Calculated properties

Lu2 Mo1 O6 in #15, (110) surface plane
functional: r2SCAN meta-GGA
ionization energy: 7.90 eV

Mn4H17P9O23 in P1
functional: r2SCAN+U+rVV10
largest atomic moment: 4.28 μB
magnetisation: 0.00 T
lead of parallel spins over the best other order: -2 meV per magnetic atom

Ir2 La1 in #227
functional: revTPSS
formation energy: -0.65 eV/atom

Mg2 N4 Na1 Zr5 in #164
functional: r2SCAN meta-GGA
volume: 16.4 Å³/atom

As5 Mg2 Sn2 Tl1 in #1
functional: r2SCAN+rVV10
net magnetic moment: 0.00 μB/atom

B4 Nd1 Os1 in #55, neutral Nd vacancy
functional: r2SCAN meta-GGA
remark: 4f moments left out
change of the net moment by a vacancy: 0.00 μB

Cu1 Hf3 S6 in #157
functional: r2SCAN meta-GGA
bulk modulus: 55 GPa

F6 Sn1 Zn1 in #225, (100) surface plane
functional: HSE06, as a correction to r2SCAN+rVV10
remark: the crystal distorts in a learned potential
ionisation energy by HSE06: 11.66 eV
electron affinity by HSE06 at the most stable face: 5.62 eV

C1 La31 Te23 Y1 in #1
functional: r2SCAN+rVV10
net magnetic moment: 0.00 μB/atom

chalcopyrite ZnSiAs2
functional: HSE06 hybrid DFT
net magnetic moment: 0.00 μB/atom

Ni12Zn3Si in Im-3m
functional: r2SCAN meta-GGA
bulk modulus: 204 GPa

Au3 Cu1 Ti4 in #25
functional: r2SCAN meta-GGA
volume: 16.2 Å³/atom